{"formula": "barium strontium oxide BaSr5O6", "sg": "C2/m", "xc": "r2SCAN meta-GGA", "average volume per atom [Å^3/atom]": 17.9}
{"formula": "Sc4SeS5", "sg": "C2/m", "xc": "TASK", "theoretical TASK band gap indirectness (E_dir − E_g) [eV]": 0.00}